Computed values

LDA predicts that Pt3Se8 (R-3) has a V/N of 19.1 A^3/atom.
HSE06 gives ordered Ca2Mg0.5Cd0.5Pd2 (C2/m) a V/N of 23.1 A^3/atom.
WC gives Mg2ZnO3 (P-3m1) a calculated band-gap energy of 3.10 eV.
PBEsol+D3(BJ) gives ordered Si0.5Ge0.5O2 (I-4m2) a ΔEf of -2.21 eV/atom.
HSE06 gives VHf2S2Se4 (C2) (on the lattice of SnHf2S2Se4) a maximum site-projected spin moment of 1.210 μ_B.
PBEsol gives SrLu2S2H4 (I4/mmm) (remark: doubtful: the gap is so narrow that the bands may be inverted) a CBM effective mass of 0.66 m_0.
SevenNet-0 (machine-learned potential) gives Ba3In2O5Se (P4/mmm) a lowest optical phonon frequency at Γ (imaginary shown as negative) of 38.94 cm-1.
PBEsol predicts that Ga5AlN4As2 (P3m1) (remark: without LO-TO splitting) has a highest Γ-point phonon frequency of 875 cm-1.